Calculated properties

SnGe2SeTe2(010) in #8 (4.2 Å slab) was studied in HSE03 (remark: doubtful: the k-mesh, or the interpolation on it, may be too coarse), where its calculated VBM–CBM gap equals 0.93 eV.
A sheet of Cu2SnBr6 in #148 (3-layer) was studied in LDA, where its calculated VBM–CBM gap equals 0.38 eV.